{"formula": "Co2Pt", "sg": "No. 63", "case": "up-down-up-down spin configuration", "xc": "WC", "net moment [μB/atom]": 0.00}
{"formula": "ErSBr", "sg": "No. 59", "xc": "PBEsol+D3", "net moment [μB/atom]": 1.00}
{"formula": "LuMn2Al5", "sg": "No. 139", "xc": "PBEsol", "net moment [μB/atom]": 0.00}
{"formula": "URuGa5", "sg": "No. 123", "case": "+2.4% [110]/[001] shear strain", "xc": "PBEsol", "remark": "not the ground state", "net moment [μB/atom]": 0.22}
{"formula": "V3Te4", "sg": "No. 12", "xc": "r2SCAN", "net moment [μB/atom]": 0.96}
{"formula": "VW3O8", "sg": "No. 71", "xc": "mBEEF", "net moment [μB/atom]": 0.00}
{"formula": "Cu2Ni2TeO6", "sg": "No. 12", "xc": "HSE06", "net moment [μB/atom]": 0.36}
{"formula": "VNbFe4", "sg": "No. 216", "xc": "PBEsol+SOC", "remark": "doubtful", "net moment [μB/atom]": 0.74}
{"formula": "CrNiSi", "sg": "Pnma", "case": "spins up-up-down-down", "xc": "PBEsol", "net moment [μB/atom]": 0.00}
{"formula": "Zr2FePd", "sg": "P4/mmm", "case": "spins 120° spiral", "xc": "WC", "net moment [μB/atom]": 0.00}
{"formula": "Co4Ni", "sg": "No. 71", "case": "-1% (100) biaxial strain", "xc": "PBEsol", "net moment [μB/atom]": 1.40}
{"formula": "CrCo5", "sg": "No. 123", "xc": "LDA", "net moment [μB/atom]": 0.86}
{"formula": "Au2Mn", "sg": "No. 139", "xc": "TPSS", "net moment [μB/atom]": 1.36, "measured": "saturation moment per atom 1.16 μB (in a saturating field, field-induced ferromagnetic state, above 20 kOe)"}
{"formula": "LaNi5", "sg": "P6/mmm", "case": "on the lattice of PuNi5", "xc": "BEEF-vdW", "net moment [μB/atom]": 0.22}
{"formula": "Pb3Fe2O4Cl2", "sg": "No. 139", "xc": "LDA", "net moment [μB/atom]": 0.61}
{"formula": "SrMnNiAs2", "sg": "I-4m2", "xc": "r2SCAN", "net moment [μB/atom]": 0.61}
{"formula": "CoPt2Cu2Al", "sg": "No. 42", "case": "under 12 GPa pressure", "xc": "PBEsol", "net moment [μB/atom]": 0.16}
{"formula": "L10 NiFe", "sg": "P4/mmm", "case": "+3.38% shear strain between [100] and [001]", "xc": "rev-vdW-DF2+SOC", "net moment [μB/atom]": 1.55, "measured": "unstrained Fe0.5Ni0.5 (alloy, Fm-3m): saturation moment per atom 1.56 μB (single crystal, 300 K, disordered, volume magnetization)"}
{"formula": "cubic potassium manganese trichloride", "case": "(111) biaxial strain, ε_∥ = -3%, ε_⊥ = 0", "xc": "SCAN+rVV10", "net moment [μB/atom]": 0.00}
{"formula": "MnFeAl", "sg": "No. 107", "xc": "WC", "net moment [μB/atom]": 0.06}
{"formula": "Sr2VGeO6", "sg": "No. 225", "case": "+2.25% [001]/[110] shear strain", "xc": "PBEsol", "net moment [μB/atom]": 0.10}
{"formula": "Eu4Sb2O", "sg": "No. 139", "case": "+2.4% (001) biaxial strain", "xc": "PBEsol", "net moment [μB/atom]": 4.00}
{"formula": "Mn3Pt2Fe3", "sg": "No. 166", "xc": "HSE06", "remark": "not the ground state; doubtful: the run may have ended in a false, metastable or unconverged electronic or spin state", "net moment [μB/atom]": 2.21}
{"formula": "TiNbV2N4", "sg": "P4/mmm", "case": "on the lattice of ZrNbV2N4", "xc": "HLE17", "net moment [μB/atom]": 0.61}
{"formula": "Co3Cu", "sg": "P-6m2", "case": "-0.8% biaxial strain in the (0001) plane", "xc": "LDA", "net moment [μB/atom]": 1.13}
{"formula": "MnTi2Se4", "sg": "No. 12", "case": "magnetic ordering: UUD", "xc": "rMS-RPBEl", "net moment [μB/atom]": 0.14}
{"formula": "Ti3Pd2PtIn3", "sg": "P-62m", "case": "+2.4% uniaxial strain along [0001]", "xc": "HISS", "net moment [μB/atom]": 0.40}
{"formula": "V3Se2Te4", "sg": "P3m1", "xc": "r2SCAN+D3(BJ)", "net moment [μB/atom]": 0.34}
{"formula": "Fe3Pb", "sg": "No. 99", "xc": "r2SCAN", "remark": "not the ground state", "net moment [μB/atom]": 0.00}
{"formula": "CuCr4AlSe8", "sg": "No. 216", "xc": "PBEsol", "net moment [μB/atom]": 0.85}
{"formula": "VZrS2Se2", "sg": "No. 12", "xc": "BEEF-vdW", "net moment [μB/atom]": 0.18}
{"formula": "CeAg3Sb2", "sg": "No. 164", "xc": "WC", "net moment [μB/atom]": 0.16}